DFT results

At the LAK on r2SCAN geometries level, an In atom (with a share of the trapped electrons; neighbours O at 2.12, 2.14, 2.16 and 2.33 Å; nearest metal In at 2.90 Å; 3.68 Å from the defect) at an O vacancy holding one H (charge -1; as H on metal; the missing O was bonded to 3 In; nearest metals In at 2.0 Å, In at 2.2 Å, In at 2.3 Å, Ga at 3.2 Å and Zn at 3.6 Å) in low-density amorphous InGaZnO4 (4.75 g/cm³) (remark: such values missed their lab check, which had only other elements; a learned potential made the glass; it may ionize in a larger cell; metals trap two of the electrons, and in HSE06 such forms are almost never as stable as charge +1) shows a ¹¹⁵In C_Q of 121 MHz and a quadrupole asymmetry parameter η of 0.68.
At the rev-vdW-DF2//r2SCAN+rVV10 level, the reaction [C2H3O2]* + RuCpEt(CO)2 → [C2H3O2]Ru(C5H5)Et(CO)* + CO (RuCpEt(CO)2 = dicarbonyl(cyclopentadienyl)(ethyl)ruthenium) at a full inhibitor layer of acetic acid (bound by AcOH + OH* → C2H3O2* + H2O; 0.7 per nm²) on methyl-terminated amorphous SiO2 with residual OH (2.8 Si-CH3 and 1.4 OH per nm²), a model of SiOCH (1.45 nm² surface unit cell) (remark: not checked against measurements; one patch of a glass that a learned potential made; the slab may have a lower form) shows a reaction energy from the separated reactants to the adsorbed products of 1.43 eV and a reaction energy from the separated reactants to the separated products of 1.64 eV.